DFT results

At the r²SCAN level, monoclinic Zr<sub>4</sub>AsSe<sub>2</sub>S<sub>3</sub> [#12] shows a mass per unit volume of 5.203 g/cm3, an average nearest-neighbor distance ⟨d<sub>NN</sub>⟩ of 2.604 Å, a lattice constant a of 16.17 Å, a b-axis lattice constant of 3.736 Å, a cell parameter along the c axis of 7.514 Å and a β (conventional cell) of 102.6 deg.
According to r²SCAN, NbMoS2Se2 [C2/m] has a D(E) averaged from about 0.4 eV below to about 0.4 eV above E<sub>F</sub> of 0.508 states/eV per atom.
According to HSE, Mg2Cd4SeS4Te [Cm] has a mass per unit volume of 4.314 g/cm3, an average nearest-neighbor distance ⟨d<sub>NN</sub>⟩ of 2.537 Å, a lattice constant a of 21.92 Å, a b-axis lattice constant of 4.232 Å, a cell parameter along the c axis of 7.334 Å and a β (conventional cell) of 109.5 deg.
According to r²SCAN, SrCaRh2Ge2 [P4mm] has a lattice constant a of 4.204 Å and a cell parameter along the c axis of 7.394 Å.
According to PET-OMat-S (machine-learned potential), cubic NiPd<sub>3</sub>Al<sub>4</sub>Pb<sub>4</sub> [#215] has a bulk modulus K of 86 GPa.
According to r²SCAN, Zn incorporated on the B sublattice in monoclinic Li<sub>3</sub>ScB<sub>2</sub>O<sub>6</sub> [#14] (1 of 8 replaced) has a total spin magnetic moment of the cell of 1 μB and a maximum site-projected spin moment of 0.335 μB.
At the DFT-LDA level, tetragonal NiAuSn<sub>4</sub> [#123] shows a cell volume per atom of 21.7 Å³/atom.
At the SevenNet-0 (machine-learned potential) level, triclinic ordered Ag<sub>2</sub>HgSnSe<sub>0.5</sub>S<sub>3.5</sub> [#1] shows a shear modulus (VRH average) of 9.04 GPa, a Young's modulus (Voigt–Reuss–Hill average) of 25.47 GPa, a maximum zone-centre phonon frequency ω<sub>max</sub> of the modelled cell of 309.6 cm⁻¹, a mixing enthalpy with respect to Pmn21 Ag<sub>2</sub>HgSnSe<sub>4</sub> and Pmn21 Ag<sub>2</sub>HgSnS<sub>4</sub> of -0.120 meV per atom, a VRH Poisson's ratio of 0.408 and a polycrystalline P-wave velocity of 3.270 km s⁻¹.
At the r²SCAN+SOC level, rhombohedral B<sub>4</sub>PAsSb<sub>2</sub> (11-20) [#160] (8.7 Å thick layer) (remark: doubtful: it includes the strain energy of another functional's geometry) shows a specific surface energy of 1.22 J/m².
At the vdW-DF level, P substituting for N (5-fold site) in CsLi2H6N3 [Cmcm] (1 in 12) (remark: doubtful: it includes the strain energy of another functional's geometry) shows a ΔE<sub>sub</sub> of 0.91 eV.
At the HSE level, Ga incorporated on the Si sublattice in trigonal Ti<sub>4</sub>Si<sub>2</sub>CN [#164] (1 of 8 replaced) shows a D(E) averaged from about 0.4 eV below to about 0.4 eV above E<sub>F</sub> of 0.322 states/eV per atom.
At the PET-OMat-S (machine-learned potential) level, orthorhombic SrPdIn<sub>2</sub>Ga<sub>2</sub> [#36] shows a bulk modulus K of 48 GPa.
According to vdW-DF-C09, Ta incorporated on the Ti sublattice in cubic MgTiIrGa [#216] (1 of 16 replaced) (remark: doubtful: it includes the strain energy of another functional's geometry) has a ΔE<sub>sub</sub> of 1.61 eV.
At the HSE level, O substituting for N (site 6 of 6) in Hf4Zr3CN6 [Cm] (1 in 18) (remark: doubtful: it includes the strain energy of another functional's geometry) shows a ΔE<sub>sub</sub> of -1.13 eV.
According to r²SCAN, a neutral Zn-on-Hg antisite (site 1 of 2) in triclinic ordered Hg<sub>0.5</sub>Zn<sub>0.5</sub>Se [#1] (cell size N<sub>atoms</sub> = 32) has an average outward displacement of the defect's nearest neighbors of -0.178 Å and a maximum displacement of a host atom from its unrelaxed position of 0.197 Å.
At the GGA-PBEsol level, tetragonal SrRuRhSi<sub>2</sub> (100) [#119] (6.2 Å thick layer) shows a D(E) averaged from about 0.2 eV below to about 0.2 eV above E<sub>F</sub> of 0.647 states/eV per atom.